crystal  space group  system  functional  remark  result
Cd3ZnO4  Pmn21  Pm on Cd's site, site 2a at 0 0.16 0  HSE06 hybrid DFT  further charges may be stable; 4f levels left out  transition level above valence band (+1/0) 1.29 eV; transition level below conduction band (+1/0) 0.01 eV
ilmenite-type calcium stannate  -  Sn_i defect  r2SCAN with HSE06 band edges  further charges may be stable  transition level above valence band (+4/+2) 2.86 eV; transition level below conduction band (+4/+2) 1.93 eV; transition level above valence band (+2/0) 3.81 eV; transition level below conduction band (+2/0) 0.99 eV